Simulation summary

- B2 PdCu [Pm-3m, #221], Cr substitutional on Cu, sublattice concentration 1/16: DFT (PBEsol) (remark: doubtful) D(E) averaged from about 0.4 eV below to about 0.4 eV above EF 0.763 states/eV per atom
- MoRu7Co2 [Cm, #8], neutral Co vacancy (site 1 of 2), cell size N_atoms = 30: r2SCAN+rVV10 D(E) averaged from about 0.4 eV below to about 0.4 eV above EF 1.016 states/eV per atom
- Ca2MgPt4Al3 [P-4m2, #115], Zn substitutional on Mg, sublattice concentration 1/4: AM05 D(E) averaged from about 0.4 eV below to about 0.4 eV above EF 0.442 states/eV per atom
- EuIrAl4Si2 [P4/mmm], Zr substituting for Eu, 1 in 4: DFT (r2SCAN) D(E) averaged from about 0.4 eV below to about 0.4 eV above EF 0.396 states/eV per atom, spin polarization near the Fermi level 39.36 %, M_tot per cell 20.69 μB, largest local magnetic moment (spin contribution) 6.850 μB
- NbWGe2Si2 [P4mm, #99]: DFT (r2SCAN) D(E) averaged from about 0.4 eV below to about 0.4 eV above EF 0.248 states/eV per atom
- Mg2PdGa8 [P4/mmm, #123], neutral Ga vacancy (site 1 of 3), cell size N_atoms = 33: HSEsol (remark: doubtful: a reported test of magnetic order or of stability may not show what is said of it) D(E) averaged from about 0.4 eV below to about 0.4 eV above EF 0.261 states/eV per atom
- Ta2RhAl3 [P63/mmc, #194], Nb substitutional on Ta, sublattice concentration 1/12: DFT (r2SCAN) D(E) averaged from about 0.4 eV below to about 0.4 eV above EF 0.563 states/eV per atom
- Pd2CuSn [P4/mmm], neutral Cu vacancy, 32-atom cell: hybrid DFT (HSE06) D(E) averaged from about 0.4 eV below to about 0.4 eV above EF 0.387 states/eV per atom
- YPd4Zn8 [C2/m, #12]: N12 D(E) averaged from about 0.4 eV below to about 0.4 eV above EF 0.447 states/eV per atom
- MgMnP [P4/nmm, #129], Sn substitutional on Mg, sublattice concentration 1/8: hybrid DFT (HSE06) D(E) averaged from about 0.4 eV below to about 0.4 eV above EF 0.201 states/eV per atom, spin polarization near the Fermi level -83.58 %, M_tot per cell 32 μB, largest local magnetic moment (spin contribution) 4.005 μB
- Sn8Si7C [P1, #1], Ga substitutional on Si (site 7 of 7), sublattice concentration 1/14: HSE12s D(E) averaged from about 0.4 eV below to about 0.4 eV above EF 0.103 states/eV per atom
- ZnBa2CuO4 [P4/mmm, #123]: DFT (r2SCAN) D(E) averaged from about 0.4 eV below to about 0.4 eV above EF 0.097 states/eV per atom
- In3Te4 [R-3m, #166], Pb substitutional on In (site 1 of 2), sublattice concentration 1/12: DFT (LDA) D(E) averaged from about 0.4 eV below to about 0.4 eV above EF 0.254 states/eV per atom
- UCuSb [P63/mmc, #194], Zr substitutional on U, sublattice concentration 1/12: DFT (PBEsol) D(E) averaged from about 0.4 eV below to about 0.4 eV above EF 1.521 states/eV per atom, spin polarization near the Fermi level 24.86 %, M_tot per cell 20.26 μB, largest local magnetic moment (spin contribution) 1.938 μB
- Ta4FeCo [I422, #97], neutral H interstitial, cell size N_atoms = 24: DFT (PBEsol) D(E) averaged from about 0.4 eV below to about 0.4 eV above EF 0.983 states/eV per atom
- MoNiAu2 [P4mm, #99], Ag substitutional on Au (next to 8 Au and 4 Mo), sublattice concentration 1/16: DFT (r2SCAN) (remark: doubtful: the cells may differ in a second way, such as a distortion that only some of them made, so their differences needn't come from the stated change) D(E) averaged from about 0.4 eV below to about 0.4 eV above EF 0.617 states/eV per atom
- Al3N2As [P3m1], neutral Li interstitial, 36-atom cell: DFT (PBEsol) D(E) averaged from about 0.4 eV below to about 0.4 eV above EF 0.097 states/eV per atom
- HfPd9Zn2 [P4/mmm], Au substituting for Pd (site 3 of 4), 1 in 18: hybrid DFT (HSE06) D(E) averaged from about 0.4 eV below to about 0.4 eV above EF 0.529 states/eV per atom
- NbPt6In [P4/mmm, #123], neutral In vacancy, cell size N_atoms = 32: DFT (r2SCAN) D(E) averaged from about 0.4 eV below to about 0.4 eV above EF 0.472 states/eV per atom
- CaCoSi [P4/nmm, #129]: N12-SX D(E) averaged from about 0.4 eV below to about 0.4 eV above EF 0.360 states/eV per atom
- Nb3Br8, neutral Nb vacancy in a sheet, 33-atom cell: DFT (r2SCAN) (remark: doubtful: the average over energy may be far from the value at the Fermi level itself, and can even change the other way) D(E) averaged from about 0.4 eV below to about 0.4 eV above EF 0.264 states/eV per atom
- Hf6InSb [Pm-3], Bi substituting for Sb, 1 in 4: hybrid DFT (HSE06) D(E) averaged from about 0.4 eV below to about 0.4 eV above EF 0.831 states/eV per atom
- Mg3ScZr2 [C2/m, #12], Ti substitutional on Zr (next to 3 Mg, 3 Sc and 6 Zr), sublattice concentration 1/12: hybrid DFT (HSE06) D(E) averaged from about 0.4 eV below to about 0.4 eV above EF 0.721 states/eV per atom
- Sr3Sn4Sb [I4/mcm]: AM05 D(E) averaged from about 0.4 eV below to about 0.4 eV above EF 0.499 states/eV per atom